| Crystal | Symmetry | System | Functional | Remark | ΔE_f [eV] |
|---|---|---|---|---|---|
| Laves phase KBi₂ | - | neutral interstitial O atom, 24-atom host supercell, Bi-rich regime | DFT (PBE) | doubtful: the k-mesh, or the interpolation on it, may be too coarse | -1.23 |
| wurtzite GaN | P6₃mc | neutral N vacancy defect, 36-atom host supercell, Ga-rich regime | DFT (PBEsol) | - | 2.74 |